Mn2GeAl (P4/mmm, #123) by GGA-PBEsol => K0 182 GPa
Mo2Co3Si Laves phase by r²SCAN => K0 288 GPa
RbCdBiBr6 (P312, #149), with the lattice vectors of CsCdBiBr6 by PET-OMAD-S (machine-learned potential) => K0 9 GPa
BaNbO3 (Pm-3m, #221), at 12 GPa by PET-OMat-S (machine-learned potential) => K0 215 GPa
Ta5VCoSb (Pmm2) by SevenNet-l3i5 (machine-learned potential) => K0 192 GPa
HfAlN (P4/nmm, #129) by PET-OMat-S (machine-learned potential) => K0 170 GPa
LiAgAlInS4 (I-4, #82) by r²SCAN => K0 52 GPa
BaSrInVO6 (F-43m, #216) by PET-OMat-S (machine-learned potential) => K0 142 GPa
In2Al4N3As3 (Cm, #8) by PET-OMAD-S (machine-learned potential) => K0 95 GPa
Rb3K2AuSb2 (R-3m, #166) by PET-OMAD-S (machine-learned potential) => K0 16 GPa
PbBi2HfO6 (R3, #146), with the lattice vectors of CaBi2HfO6 by r²SCAN => K0 104 GPa
IrCo3Ni3 (R3m) by SevenNet-0 (machine-learned potential) => K0 248 GPa
Sr2AuSn (Amm2, #38) by HSE => K0 34 GPa
Rh2CoPtAl4 (R-3m, #166) by MACE-MPA-0 (machine-learned potential) => K0 195 GPa
Ti4CoCu8Al3 (P4/mmm, #123) by EAM (force field) (remark: doubtful: it relaxed to a cell whose proportions differ from the given one's by over 8%) => K0 86 GPa
Ba2Zr2S5 (P4/mmm, #123) by r²SCAN => K0 63 GPa